{"compound": "VIrCoAl", "space_group": "F-43m, No. 216", "method": "HSE06", "remark": "doubtful", "theoretical band gap [eV]": 0.4}
{"compound": "potassium orthovanadate (K3VO4)", "space_group": "I-42m, No. 121", "method": "HSE06", "theoretical band gap [eV]": 5.1}
{"compound": "Sc2N", "space_group": "P63mc, No. 186", "system": "(11-20) surface, 9.6 Å film", "method": "HISS", "theoretical band gap [eV]": 0.0}
{"compound": "Pt5NiCu6", "space_group": "Immm, No. 71", "method": "PBEsol+SOC", "theoretical band gap [eV]": 0.0}
{"compound": "Ti2Rh3", "system": "film, in (001) orientation,, about 8 Å thick", "method": "r2SCAN+SOC", "theoretical band gap [eV]": 0.0}
{"compound": "RbCdInI5Br", "space_group": "P1, No. 1", "method": "HSE06", "theoretical band gap [eV]": 2.8}
{"compound": "Rh4Ni", "space_group": "I4/m", "method": "HSE06", "theoretical band gap [eV]": 0.0}
{"compound": "Mg2ZnCd2HgTe6", "space_group": "Cm, No. 8", "method": "HSE06", "theoretical band gap [eV]": 1.8}
{"compound": "Pd4P", "space_group": "I41/a, No. 88", "system": "(110) surface, 5.4 Å film", "method": "HSE06", "theoretical band gap [eV]": 0.0}
{"compound": "Zn4P2Sb3As3", "space_group": "P1, No. 1", "method": "SG4", "theoretical band gap [eV]": 0.0}
{"compound": "Cd2SiGeO6", "space_group": "R3, No. 146", "method": "LDA", "theoretical band gap [eV]": 2.0}
{"compound": "Nb2V3Fe", "space_group": "P63/mmc, No. 194", "system": "(10-10) surface, 8.6 Å film", "method": "HSE06", "theoretical band gap [eV]": 0.0}
{"compound": "hexagonal zirconium monoxide", "system": "(10-10) surface, 7.6 Å film", "method": "HSE06", "theoretical band gap [eV]": 0.0}
{"compound": "Ba2GeBi2", "space_group": "C2/m, No. 12", "method": "HSE06", "theoretical band gap [eV]": 0.0}
{"compound": "LiFeSn2O6", "space_group": "R3", "method": "PBEsol+DMFT", "theoretical band gap [eV]": 2.7}
{"compound": "SrMg2Au", "space_group": "Cmcm, No. 63", "system": "(110) surface, 16.4 Å film", "method": "r2SCAN", "theoretical band gap [eV]": 0.0}
{"compound": "Mg2CdO3", "space_group": "Cc, No. 9", "system": "(010) surface, 15.1 Å film", "method": "PBEsol", "theoretical band gap [eV]": 1.6}
{"compound": "PdCuAsO", "space_group": "P4/nmm, No. 129", "system": "(100) surface, 7.8 Å film", "method": "r2SCAN", "theoretical band gap [eV]": 0.0}
{"compound": "Ru2CoCuAl2", "space_group": "P4/mmm, No. 123", "system": "(110) surface, 6.1 Å film", "method": "HSE06", "theoretical band gap [eV]": 0.0}
{"compound": "TaWReS6", "space_group": "Cm, No. 8", "system": "2D slab, 2 layers", "method": "r2SCAN+D3(BJ)", "theoretical band gap [eV]": 0.9}
{"compound": "Ca4GeTe2S3", "space_group": "C2", "method": "HSE06", "theoretical band gap [eV]": 2.5}
{"compound": "CoB", "space_group": "Pnma", "lab value": "band gap = 0 eV (a metal, no gap)", "method": "optPBE-vdW", "theoretical band gap [eV]": 0.0}
{"compound": "Tl3CdBi", "space_group": "P21/m", "method": "rMS-RPBEl", "theoretical band gap [eV]": 0.0}
{"compound": "BaAgBiSe3", "space_group": "P21/m, No. 11", "method": "HSE06", "theoretical band gap [eV]": 1.5}
{"compound": "Sr2CdO3", "space_group": "Immm, No. 71", "system": "(100) surface, 10.6 Å film", "method": "HSE06", "theoretical band gap [eV]": 2.1}
{"compound": "Y2Ag2Ga3", "space_group": "C2/m", "method": "SG4", "theoretical band gap [eV]": 0.0}
{"compound": "La2Sc4As2S", "space_group": "Cm, No. 8", "method": "PBEsol", "theoretical band gap [eV]": 0.0}
{"compound": "LaTaGe", "system": "(100) film, about 8 Å thick (on the ordered crystal's own axes), with Sc for the outermost La", "method": "PBEsol", "theoretical band gap [eV]": 0.0}
{"compound": "V8Au", "space_group": "I4/mmm", "system": "(110) surface, 18.8 Å film", "method": "HSE06", "theoretical band gap [eV]": 0.0}
{"compound": "Hf2CrIn", "space_group": "P4/mmm, No. 123", "system": "(110) surface, 4.6 Å film", "method": "HSE06", "theoretical band gap [eV]": 0.0}
{"compound": "1T-hafnium disulfide", "space_group": "P-3m1, No. 164", "system": "2D slab, 2 layers", "lab value": "bulk HfS2 (P-3m1): band gap = 1.9 eV", "method": "MS2", "theoretical band gap [eV]": 1.5}
{"compound": "Eu2CN2Cl2", "space_group": "C2/m, No. 12", "method": "PBEsol+SOC", "theoretical band gap [eV]": 0.5}